Simulation summary

DFT (r2SCAN) gives magnesium sulfate in I4_1/amd an electron effective mass in the ab plane of 0.52 m_e and an effective mass of electrons along the crystallographic c axis of 0.43 m_e.
r2SCAN+rVV10 predicts that C4H6ClN3Zn in P2_1/c has a me* at 5° from [101] of 2.4 m_e, an effective electron mass in the b direction of 4.4 m_e and a me* at 21° from [10−1] of 11 m_e.